According to r²SCAN+D3(BJ), Ga1 In3 Te4 (space group P3m1) (-1% biaxial strain parallel to (0001)) has a relative change in the (0001) interplanar spacing of 0.688 %.

At the r2SCAN meta-GGA level, Hf6 O1 (space group P-31c) (+1% biaxial strain parallel to (0001)) shows a relative change in the (0001) interplanar spacing of -0.549 %.

At the GGA-PBEsol level, Al5 In1 N5 Sb1 (space group P3m1) (-2% biaxial strain parallel to (0001)) shows a relative change in the (0001) interplanar spacing of 1.774 %.

At the GGA-PBE level, C1 N2 Ti3 (space group P-3m1) (+1% biaxial strain parallel to (0001)) shows a relative change in the (0001) interplanar spacing of -0.566 %.

According to GGA-PBEsol, Ga1 In1 O3 (space group R-3) (+2.4% biaxial strain parallel to (0001)) has a relative change in the (0001) interplanar spacing of -2.042 %.

According to rev-vdW-DF2, TiPtSe4 (space group P-3m1) (-2% biaxial strain in the (0001) plane) has a relative change in the (0001) interplanar spacing of 2.523 %.

At the rev-vdW-DF2 level, V2WMoTe8 (space group P3m1) (-0.5% biaxial strain in the (0001) plane) shows a relative change in the (0001) interplanar spacing of 0.366 %.

At the PBE+D3(BJ) level, S7 Se1 Ta1 W3 (space group P3m1) (+1.5% biaxial strain parallel to (0001)) shows a relative change in the (0001) interplanar spacing of -0.430 %.

According to GGA-PBE, B2 Ge1 O6 Pb1 (space group R-3) (-1.5% biaxial strain parallel to (0001)) has a relative change in the (0001) interplanar spacing of 1.888 %.

At the GGA-PBEsol level, Ba2TiVS6 (space group P-3m1) (+0.75% biaxial strain in the (0001) plane) shows a relative change in the (0001) interplanar spacing of -0.254 %.

According to PBE+D3(BJ), Mo1 S2 Se2 Ta1 (space group P3m1) (-3% biaxial strain parallel to (0001)) has a relative change in the (0001) interplanar spacing of 0.993 %.

At the PBE+D3(BJ) level, Hf2 S1 Se5 Zr1 (space group P3m1) (+1.6% biaxial strain parallel to (0001)) shows a relative change in the (0001) interplanar spacing of -0.648 %.

At the r²SCAN+rVV10 level, Ga3B3N5As (space group P3m1) (+0.75% biaxial strain in the (0001) plane) shows a relative change in the (0001) interplanar spacing of 0.223 %.

According to GGA-PBEsol, Co3Sn2 (space group R-3m) (+3% biaxial strain in the (0001) plane) has a relative change in the (0001) interplanar spacing of -1.769 %.

According to PBE+D3(BJ), Hf5S6Se4 (space group P3m1) (-2% biaxial strain in the (0001) plane) has a relative change in the (0001) interplanar spacing of 0.800 %.

At the r2SCAN meta-GGA level, Ga6Al2P7As (space group P3m1) (+2.25% biaxial strain in the (0001) plane) shows a relative change in the (0001) interplanar spacing of -0.789 %.